crystal; space group; theory; result
Ti2RuRh; P4/mmm; r²SCAN; "elastic tensor component C11 323 GPa; elastic tensor component C12 167 GPa; elastic tensor component C13 168 GPa; elastic tensor component C33 316 GPa; elastic tensor component C44 79.5 GPa; elastic tensor component C66 94.1 GPa"
Ra2RuF8; C2/m; r²SCAN; "energy above the convex hull 47 meV/atom; cohesive energy 4.65 eV/atom; density ρ 5.51 g/cm^3; E_form (SOC) -3.168 eV/atom"